1. Al3Fe2Si in Fd-3m, cubic, Ga at the Si position, 1-in-4 replacement: HSE06 hybrid DFT DOS near E_F (about ±0.4 eV) 0.307 states/eV per atom
2. NbNiCuAl in F-43m, neutral Ni vacancy, 32-atom cell: r2SCAN+rVV10 DOS near E_F (about ±0.4 eV) 0.503 states/eV per atom
3. HfO8RuTi2 in Pmmm, orthorhombic: DFT (PBEsol) (remark: not the ground state) DOS near E_F (about ±0.4 eV) 0.270 states/eV per atom, spin polarisation near the Fermi level -60.19 %, largest local spin magnetic moment μ_spin 1.160 Bohr magnetons
4. L12 MnPt3, Ni at the Pt position, 1-in-24 replacement: DFT (PBEsol) DOS near E_F (about ±0.4 eV) 0.887 states/eV per atom, spin polarisation near the Fermi level 36.84 %, M_tot per cell 34 Bohr magnetons, largest local spin magnetic moment μ_spin 3.762 Bohr magnetons
5. MoTaW2 in Imm2, orthorhombic, neutral vacant Ta site, 36-atom supercell: r2SCAN+SOC DOS near E_F (about ±0.4 eV) 0.495 states/eV per atom
6. InNb3 in Pm-3n, cubic, W at the In position, 1-in-8 replacement: r2SCAN+rVV10 DOS near E_F (about ±0.4 eV) 1.095 states/eV per atom
7. CSc2 in P-3m1, trigonal, Sb at the Sc position, 1-in-18 replacement: DFT (PBEsol) DOS near E_F (about ±0.4 eV) 0.784 states/eV per atom
8. CGaNbTi in P-6m2, hexagonal, neutral interstitial C, 32-atom supercell: r2SCAN meta-GGA DOS near E_F (about ±0.4 eV) 0.314 states/eV per atom
9. NbS7SeW3 in Cm, monoclinic: HSE12 DOS near E_F (about ±0.4 eV) 0.184 states/eV per atom
10. Fe5Pt4Ni7 in Pmmm, Zn substituting for Ni (site 1 of 5), 14.3% Zn: vdW-DF2 DOS near E_F (about ±0.4 eV) 0.832 states/eV per atom, spin polarisation near the Fermi level -54.20 %, M_tot per cell 19.27 Bohr magnetons, largest local spin magnetic moment μ_spin 2.894 Bohr magnetons
11. AlPdSr2 in R3m, rhombohedral, neutral vacant Pd site, 28-atom supercell: DFT-LDA DOS near E_F (about ±0.4 eV) 0.786 states/eV per atom
12. Ba3SrIr2O9 in P-3m1: DFT (PBEsol) DOS near E_F (about ±0.4 eV) 0.479 states/eV per atom, spin polarisation near the Fermi level -2.74 %, largest local spin magnetic moment μ_spin 1.051 Bohr magnetons
13. Al3Fe4Si in P4/mmm, tetragonal, In at the Al position (14-fold site), 1-in-12 replacement: DFT (PBEsol) DOS near E_F (about ±0.4 eV) 0.988 states/eV per atom, largest local spin magnetic moment μ_spin 0.804 Bohr magnetons
14. Mo4ReS5Se5 in P1, triclinic, Cl at the Se position (site 4 of 5), 1-in-10 replacement: r2SCAN+D3(BJ)-ATM (remark: doubtful: the cells may differ in a second way, such as a distortion that only some of them made, so their differences needn't come from the stated change) DOS near E_F (about ±0.4 eV) 0.296 states/eV per atom, spin polarisation near the Fermi level -0.43 %, M_tot per cell 1.149 Bohr magnetons, largest local spin magnetic moment μ_spin 0.581 Bohr magnetons
15. Rh6VW in P-6m2, hexagonal: HSE06 hybrid DFT DOS near E_F (about ±0.4 eV) 0.519 states/eV per atom
16. Ag7Au in Fm-3m, cubic, neutral vacant Au site, 32-atom supercell: r2SCAN meta-GGA (remark: doubtful) DOS near E_F (about ±0.4 eV) 0.250 states/eV per atom
17. AlCa2Cu3Ge4 in P-4m2, tetragonal, neutral Cu-on-Ge antisite defect (site 1 of 3), 30-atom supercell: HSE06 hybrid DFT DOS near E_F (about ±0.4 eV) 0.218 states/eV per atom
18. YZr2Cu9 in R-3m: DFT (PBEsol) (remark: doubtful: the average over energy may be far from the value at the Fermi level itself, and can even change the other way) DOS near E_F (about ±0.4 eV) 0.712 states/eV per atom
19. BiNiSe in P213, cubic: HISS DOS near E_F (about ±0.4 eV) 0.355 states/eV per atom
20. MoTa2 in P-3m1, trigonal, neutral vacant Mo site, 36-atom supercell: r2SCAN+SOC DOS near E_F (about ±0.4 eV) 1.012 states/eV per atom
21. Al12NiRu in Amm2, orthorhombic, neutral Ru-on-Al antisite defect (next to 10 Al and 1 Ru), 42-atom supercell: DFT-LDA DOS near E_F (about ±0.4 eV) 0.377 states/eV per atom
22. As3SiTi2 in P-4m2, tetragonal: HSE12s DOS near E_F (about ±0.4 eV) 0.266 states/eV per atom
23. Bi2Pd2Sr in P-1, triclinic, Sb at the Bi position (5-fold site), 1-in-12 replacement: vdW-DF3-opt2 DOS near E_F (about ±0.4 eV) 0.466 states/eV per atom
24. CaIr4Zn8 in I4/mmm, tetragonal, Au at the Ir position, 25% Au-doped: DFT-LDA DOS near E_F (about ±0.4 eV) 0.382 states/eV per atom